KGd(SO4)2·H2O in P2_1/c, no. 14; r2SCAN; local magnetic moment on Gd 6.88 μB
NbV2Sn in Ama2, no. 40; r2SCAN; local magnetic moment on Nb -0.19 μB
BaNiAtO6 in C2, no. 5; r2SCAN+U; local magnetic moment on Ni 0.99 μB
Rb4Pu3ZrSe8 in R-3m, no. 166; r2SCAN+rVV10; local magnetic moment on Pu 4.98 μB; local magnetic moment on Zr 0.20 μB
Sc2FeAl3 in R-3m, no. 166; r2SCAN; local magnetic moment on Sc 0.11 μB; local magnetic moment on Fe 2.63 μB
RbZnCrCl6 in P312, no. 149; r2SCAN+U+rVV10; local magnetic moment on Cr 2.74 μB
Fr2KPuBr6 in Fm-3m, no. 225; r2SCAN+rVV10; local magnetic moment on Pu 4.78 μB
CrTa2Se6 in C2/m; r2SCAN+rVV10; local magnetic moment on Cr 2.71 μB; local magnetic moment on Ta -0.06 μB
Co5Ir in Pmmn, no. 59; r2SCAN; local magnetic moment on Ir 0.83 μB
Na3Sc2USe6 in C2/m, no. 12; r2SCAN; local magnetic moment on Sc 0.06 μB; local magnetic moment on U 2.61 μB
TlBa2CuO5 (Tl-1201); r2SCAN; local magnetic moment on Cu -0.07 μB
Rb3GdV2O8 in P-3m1, no. 164; r2SCAN; local magnetic moment on Gd 6.85 μB
VCo9Al2 in P4/mmm, no. 123; r2SCAN; local magnetic moment on V -1.35 μB; local magnetic moment on Al -0.07 μB
Ra2Ag5AmS6 in C2/m, no. 12; r2SCAN; local magnetic moment on Am 5.90 μB
CsK2CeI6 in R3, no. 146; r2SCAN+U; local magnetic moment on Ce 1.03 μB
CoIn2Sn in Cmcm, no. 63; r2SCAN; local magnetic moment on Co 0.74 μB
VMn2Pd9 in P4/mmm, no. 123; r2SCAN; local magnetic moment on V -1.66 μB; local magnetic moment on Mn 4.16 μB
La4RhTe3 in P2/c; r2SCAN+rVV10; local magnetic moment on Rh -0.06 μB
K2Cu(CO3)2 in Fdd2, no. 43; r2SCAN+U; local magnetic moment on Cu 0.69 μB
CsPu(AsO4)2 in P-3, no. 147; r2SCAN; local magnetic moment on Pu 2.78 μB
LaY5Mg4 in P4/mmm, no. 123; r2SCAN; local magnetic moment on La 0.05 μB
C16H16CuN2O10 in P-1; r2SCAN+rVV10; local magnetic moment on Cu 0.68 μB
MnPuF6·3H2O in Cc; r2SCAN+U; local magnetic moment on Mn 4.18 μB; local magnetic moment on Pu 3.62 μB
MnAmTeO6 in C2/c, no. 15; r2SCAN+U; local magnetic moment on Mn 3.41 μB; local magnetic moment on Am 5.41 μB